Computed values

| crystal | space group | case | theory | remark | principal ¹⁷O hyperfine value (smallest in size) [MHz] | principal ¹⁷O hyperfine value (middle in size) [MHz] | principal ¹⁷O hyperfine value (largest in size) [MHz] | core-polarization part of the isotropic ¹⁷O hyperfine coupling [MHz] |
|---|---|---|---|---|---|---|---|---|
| baddeleyite-type HfO2 | - | Tc substituting for Hf, charge +2, spin 1/2, about C1 symmetry, nucleus: O with 1 Tc at 1.98 Å and 2 Hf at 2.10 to 2.12 Å, 1.98 Å from the atom with the most spin | HSE06 | - | 2.00 | 7.52 | -9.74 | 0.52 |
| monoclinic ZrO2 | - | Se substituting for O, charge +1, spin 1/2, on the O site with 3 Zr at a mean 2.09 Å, about C1 symmetry, nucleus: O with 3 Zr at 2.06 to 2.27 Å, 2.42 Å from the atom with the most spin | HSE06 | this charge is never the stable one | -11.0 | -11.6 | -122 | 31.9 |
| alpha-Al2O3 | - | Cd substituting for Al, charge +1, spin 1, about C3 symmetry, nucleus: O with 3 Al at 1.88 to 2.01 Å and 1 Cd at 2.15 Å, with the most spin, mean of 3 alike | HSE06 | - | 7.60 | 7.80 | -63.8 | 20.0 |
| alpha-quartz GeO2 | - | complex of F substituting for O and Si substituting for Ge, charge 0, spin 1/2, about C1 symmetry, nucleus: O with 2 Ge at 1.74 to 1.75 Å, 3.37 Å from the atom with the most spin | HSE06 | this charge is never the stable one | -7.79 | -7.81 | -9.81 | 0.19 |
| beta-Ga2O3 | - | complex of Fe substituting for Ga and Zn substituting for Ga, charge +1, spin 3/2, on the Ga site with 4 O at a mean 1.84 Å and the Ga site with 6 O at a mean 2.00 Å, about C1 symmetry, nucleus: O with 1 Fe at 1.86 Å and 2 Ga at 1.89 Å, 1.86 Å from the atom with the most spin | HSE06 | the ground state is unsure | 1.80 | -5.36 | -15.3 | 1.13 |
| HfZrO4 | Pc | Al on Hf's site next to F on O's site, polar orthorhombic phase, Hf and Zr in alternate (001) planes, charge +1, spin 1/2, on the O site with 2 Hf and 1 Zr at a mean 2.11 Å, about C1 symmetry, nucleus: O with 1 Al at 1.88 Å and 2 Zr at 2.05 to 2.22 Å, 2.65 Å from the atom with the most spin | HSE06 | a lower, rearranged state exists | -1.08 | -1.34 | -20.3 | 5.09 |
| zircon-type HfSiO4 | - | complex of Al substituting for Si and Ti substituting for Hf, charge 0, spin 1/2, about Cs symmetry, nucleus: O with 1 Al at 1.83 Å, 1 Ti at 2.12 Å and 1 Hf at 2.41 Å, with the most spin | HSE06 | - | 76.5 | 78.8 | -308 | 109 |